Relaxed structures from a DFT study of the aqueous cleavage of the Si-O bond of Si(CH3)(OH)2-OSiH3 (a cluster model of a low-k organosilicate) by acetic acid; 3 further explicit waters

They can include metastable forms and fragments. Learned potentials proposed many of the starting structures.

The reactants' complex (3 C, 18 H, 8 O and 2 Si atoms, singlet), relaxed in B3LYP-D4 in a continuum of water:
31
pbc="F F F"
C -2.243 -2.449 0.972
Si -1.305 -0.867 0.964
O -1.822 0.113 2.167
O 0.309 -1.212 1.139
O -1.482 -0.07 -0.465
Si -1.521 -0.195 -2.105
O 1.54 1.38 -1.468
C 1.227 1.853 -0.288
C 0.456 3.137 -0.306
O 1.516 1.262 0.762
O 1.497 -2.916 -0.663
O 2.91 -0.798 -1.6
O 0.024 1.908 3.006
H -3.324 -2.257 0.878
H -1.932 -3.085 0.128
H -2.071 -3.005 1.907
H -1.206 0.816 2.505
H 0.917 -0.447 1.026
H -2.768 -0.884 -2.522
H -1.499 1.17 -2.676
H -0.356 -0.968 -2.598
H 2.064 0.5 -1.43
H 0.65 3.711 -1.22
H -0.616 2.878 -0.277
H 0.686 3.731 0.588
H 1.007 -2.395 0.016
H 0.823 -3.182 -1.308
H 3.716 -0.761 -1.062
H 2.421 -1.604 -1.284
H -0.265 2.833 2.964
H 0.648 1.802 2.25

The products' complex (3 C, 18 H, 8 O and 2 Si atoms, singlet), relaxed in B3LYP-D4 in a continuum of water:
31
pbc="F F F"
C -0.632 3.431 -1.336
Si -0.512 1.628 -1.01
O 0.163 0.905 -2.302
O -1.955 1.01 -0.574
O -1.912 -1.456 0.459
Si -1.255 -1.798 1.941
O 0.593 1.282 0.266
C 0.543 1.788 1.51
C 1.662 1.322 2.391
O -0.344 2.549 1.858
O -1.451 -3.029 -1.601
O 2.24 -1.074 -0.106
O 0.822 -1.719 -2.297
H -1.215 3.606 -2.255
H -1.124 3.957 -0.506
H 0.371 3.862 -1.482
H 0.359 -0.067 -2.336
H -1.987 0.09 -0.198
H -1.272 -0.534 2.71
H 0.14 -2.288 1.801
H -2.053 -2.829 2.653
H -1.253 -3.946 -1.355
H 1.593 0.23 2.516
H 1.608 1.812 3.37
H 2.627 1.535 1.906
H -1.767 -2.099 -0.3
H -0.59 -2.648 -1.909
H 2.051 -1.639 0.659
H 1.744 -0.25 0.069
H 1.422 -1.62 -1.51
H 1.382 -2.01 -3.032

An intermediate (3 C, 18 H, 8 O and 2 Si atoms, singlet), relaxed in B3LYP-D4 in a continuum of water:
31
pbc="F F F"
C 0.375 0.696 2.227
Si -0.331 0.691 0.507
O 0.664 0.247 -0.75
O -1.966 0.888 0.245
O -0.826 -1.184 0.641
Si -2.315 -1.883 0.267
O 1.653 2.677 -1.114
C 0.8 3.197 -0.376
C 0.713 4.686 -0.181
O -0.087 2.508 0.283
O 0.292 -1.683 -2.626
O 1.053 -2.82 1.1
O 1.28 -3.874 -1.355
H -0.377 1.092 2.931
H 1.255 1.355 2.28
H 0.664 -0.307 2.572
H 1.191 1.016 -1.082
H -2.248 1.788 0.029
H -2.71 -1.564 -1.119
H -3.344 -1.457 1.236
H -2.078 -3.34 0.395
H 0.379 -0.969 -1.945
H -0.292 5.032 -0.47
H 1.474 5.207 -0.775
H 0.845 4.919 0.887
H -0.042 -1.831 0.847
H -0.651 -1.713 -2.846
H 1.205 -3.258 0.216
H 1.88 -2.36 1.312
H 0.873 -3.13 -1.871
H 0.674 -4.623 -1.464

A reactant or product on its own (3 C, 8 H, 4 O and 1 Si atoms, singlet), relaxed in B3LYP-D4 in a continuum of water:
16
pbc="F F F"
C -2.468 0.658 1.204
C -0.991 0.744 0.977
O -0.228 1.482 1.58
O -0.547 -0.086 0.023
Si 1.077 -0.226 -0.463
C 1.134 -1.485 -1.788
O 1.567 1.224 -1.051
O 1.959 -0.734 0.822
H -2.782 1.365 1.981
H -2.729 -0.371 1.499
H -2.994 0.871 0.26
H 0.773 -2.456 -1.412
H 0.502 -1.182 -2.637
H 2.166 -1.614 -2.15
H 1.565 2 -0.469
H 1.997 -0.189 1.623
